r2SCAN+rVV10//rev-vdW-DF2 gives the dissociation step *CHCHC → *C2H2 + *C on the (111) facet of Pt (remark: the same calculation in rev-vdW-DF2 missed its lab check) an activation energy from the adsorbed reactant of 1.37 eV.
HSE06 ΔSCF on r2SCAN+rVV10 geometries gives a C atom (bonded to 3 H and N; C-N 1.48 Å; one of 7 alike) of intact adsorbed Hf(NMe2)4 on non-crystalline Si3N4 functionalized with NH2 at 4.3 groups/nm² and NH at 4.3 groups/nm² (adsorption density 0.86 nm⁻²) (remark: not checked against measurements; one small patch, and a learned potential made the glass; the surface is metastable, as it has a lower form; a bond of the surface opens) a C 1s binding energy shift relative to C bonded to 3 H and one N in gas-phase TDMAH of -1.09 eV.
r2SCAN+rVV10 gives the reaction Si-Si + H2 → Si-H + H-Si of one molecule with one Si-Si bond in hydrogenated amorphous silicon carbide (SiC:H) with 42% H (modelled as Si40C44H60) (at one 2.28 Å bond picked as typical, with the attacked Si bonded to 2 C and 2 Si, and the leaving Si to 3 C and 1 Si at angles of 103°, 112° and 117° to the bond, at the transition state) (remark: the glass is a bond-switching model; other bonds change too; leaves out any barrier to the bond's final parting) an imaginary vibrational frequency with the remaining glass atoms frozen of 911 cm^-1, an internuclear distance r(Si–Si), attacked atom to leaving atom of 2.56 Å, an internuclear distance r between the target silicon and the molecule's hydrogen atom that attacks it of 1.66 Å, a distance between the attacking H of the molecule and the transferred H of 1.31 Å and a r(leaving Si···transferred H) of 1.72 Å.
PBEsol (partly with r2SCAN force constants) + T-matrix and Boltzmann transport predicts that a zinc substitutional on aluminum (Zn_Al) in B3 AlAs (q = -1, n_def = 1 × 10²⁰ cm⁻³, no scattering by free carriers) (remark: the same calculation in r2SCAN missed its lab check on dopants that give free carriers) has an average inverse relaxation time for phonon-defect scattering at 0.5 THz (mass term only) of 0.0054 ns⁻¹, an average inverse relaxation time for phonon-defect scattering at 1 THz (mass term only) of 0.11 ns⁻¹, an average inverse relaxation time for phonon-defect scattering at 1.5 THz (mass term only) of 0.91 ns⁻¹, an average inverse relaxation time for phonon-defect scattering at 2 THz (mass term only) of 8.0 ns⁻¹, an average inverse relaxation time for phonon-defect scattering at 3 THz (mass term only) of 13 ns⁻¹ and an average inverse relaxation time for phonon-defect scattering at 4 THz (mass term only) of 10 ns⁻¹.